Calculated properties

Calculations on cubic lutetium oxide (temperature: 295) with Boltzmann equation in r²SCAN yield a κ$_l$,avg (295 K, phonon BTE, r2SCAN) of 14.09 W/(m·K), a lowest principal lattice thermal conductivity at 295 K from the phonon Boltzmann equation with r2SCAN force constants of 14.09 W/(m·K), a max/min LTC anisotropy at 295 K (DFT-r2SCAN + BTE) of 1.00, a mean relative phonon linewidth at 295 K (BTE, r2SCAN) of 1.23 % and a coherence fraction κ$_C$/(κ$_P$ + κ$_C$) at 295 K from r2SCAN BTE calculations of 7.52 %.